Computed values

## NaInGeO4 (space group I-4)
HSE06 hybrid DFT results
volume: 16.3 Å3/atom

## Cu2VS4 (space group P-42m), +2.4% biaxial strain in the (001) plane
HSE06+D3(BJ) results
volume: 19.9 Å3/atom

## MoWS6 (space group #85)
DFT (PBEsol) results
remark: doubtful: it relaxed to a cell whose proportions differ from the given one's by over 8%
ΔE_f: -0.38 eV per atom

## NbWVC3 (space group Amm2)
HSE06 hybrid DFT results
electronic DOS in a window of about ±0.2 eV centered on the Fermi energy: 0.419 states/eV per atom

## CsTiO6I (space group #149)
DFT (PBEsol) results
ΔE_f: -1.64 eV per atom

## CaRuCu2 (space group #160)
HISS results
electronic DOS in a window of about ±0.2 eV centered on the Fermi energy: 0.331 states/eV per atom
average v_F: 5.476 10⁵ m/s

## Ti2HfN3 (space group Immm), on the lattice of Ti2NbN3
r2SCAN meta-GGA results
intrinsic resistivity at 300 K: 19.2 μΩ·cm

## Th2NSbO (space group #156)
DFT (PBEsol) results
lowest optical phonon frequency at Γ (imaginary shown as negative): 89.71 cm^-1